Simulation summary

[r2SCAN molecular dynamics] HfO2, recoiling O atom, monoclinic baddeleyite structure, axes a < b < c, β = 99°, bonded to 3 Hf, 192-atom cell at 0 K, kicked along [-1 -0.35 0.36], 68° from pointing at a bonded neighbour, on a line that passes 0.8 Å from the Hf atom 3.5 Å ahead (remark: not checked against measurements): excess energy of the relaxed damaged cell over the undamaged cell following a recoil of 35.7 eV = 5.06 eV
[scalar-relativistic r2SCAN] isolated neutral Sc–Mo diatomic system, most stable electronic state found: highest occupied molecular orbital (HOMO) energy at r = 2 Å = -3.98 eV
[harmonic transition-state theory on r2SCAN+rVV10//rev-vdW-DF2] elementary step *O2 → 2 *O on Ir(111) in the presence of 1.9 adsorbed EtCp per nm², 1.61 nm² of surface per periodic cell (remark: the same calculation in rev-vdW-DF2 missed its lab check on clean surfaces' barriers): decadic logarithm of the forward rate coefficient in s⁻¹ at 200 °C = 11.0, decadic logarithm of the forward rate coefficient in s⁻¹ at 300 °C = 11.4, decadic logarithm of the forward rate coefficient in s⁻¹ at 400 °C = 11.6, log10 of the reverse rate coefficient in s⁻¹ per surface site at 300 °C, for unit coverages of the reacting species = -10.7
[RPBE] unsaturated bond on a Si atom bonded to three C atoms, close to the interface of SiO2 on the polar faces of 4H-SiC, model 2, 0.7 Å into the 4H-SiC from interface 1, the Si face, (0001), of 4H-SiC against SiO2, total charge 0, reaction: Si• + H2 → Si-H + H (remark: one path at one site in one model; the same calculation in HSE06 missed its lab check): energy of the reaction-path starting point relative to the neutral dangling bond and H2 at infinite separation = 0.89 eV, total-energy change from separated reactants to separated products = 1.07 eV